crystal & case & theory & remark & lower limit of log10 of the uptake-rate ratio Cu(111)/HfO$_2$ at 150 °C & lower limit of log10 of the uptake-rate ratio Cu(111)/HfO$_2$ at 250 °C & upper limit of log10 of the uptake rate on Cu(111) over that on HfO$_2$ at 150 °C & upper limit of log10 of the uptake rate on Cu(111) over that on HfO$_2$ at 250 °C \\
\hline
clean copper (111) versus OH-terminated amorphous HfO$_2$ (6.7 OH/nm²) & initial uptake of bis(cyclopentadienyl)dimethylhafnium after the inhibitor (dimethylamino)trimethylsilane (100 Pa; a full layer wherever it stays), 10 Pa precursor partial pressure & transition-state theory on optB88-vdW//r2SCAN+rVV10 (no better than guessing on published processes) & r2SCAN+rVV10 missed its lab check on sticking probabilities; first steps on ideal surfaces, not a film's selectivity; one patch of a glass that a learned potential made; the limits are for a further step that takes 1 s or no time; this approach missed its lab check on selectivity; uptake on Cu(111) may be too high; uptake on HfO2 is rough & 8.5 & 6.8 & 14.2 & 11.6 \\